When ZnBe3Se4 [P-43m] is calculated with HSE06 hybrid DFT, the theoretical band gap is 3.5 eV.